Calculated properties

| Compound | Case | Functional | Remark | Vapor mole fraction yi at P_sat = 1 Torr |
|---|---|---|---|---|
| gaseous In2(C8H18As)2(Et)4 in the saturated vapor over solid In2(C8H18As)2(Et)4 (C8H18As has SMILES CC(C)(C)[As-]C(C)(C)C) | P2/c molecular crystal with 2 formula units in the primitive unit cell | PBE0-D4//rev-vdW-DF2 | the same calculation in rev-vdW-DF2 missed its lab check on differences between like compounds; melting and decomposition are ignored; this method overstates metal-organics' vapor pressures, on average over tenfold | 1 |
| gaseous Zn4(C5H9O2)4(Et)4 in the saturated vapor over solid Zn4(C5H9O2)4(Et)4 (C5H9O2 has SMILES [O-]CC1CCCO1) | I41/a molecular crystal with 2 formula units in the primitive unit cell | r2SCAN-D4//rev-vdW-DF2 | the same calculation in rev-vdW-DF2 missed its lab check on differences between like compounds; melting and decomposition are ignored; this method overstates metal-organics' vapor pressures, on average over tenfold | 0.91 |
| gaseous Os2(C5H4Me)2(CO)4 in the saturated vapor over solid Os2(C5H4Me)2(CO)4 | molecular crystal, space group P21/c, Z = 2 in the primitive cell, hypothetical structure based on the Ru analogue | r2SCAN+rVV10//rev-vdW-DF2 | the same calculation in rev-vdW-DF2 missed its lab check on differences between like compounds; melting and decomposition are ignored | 1 |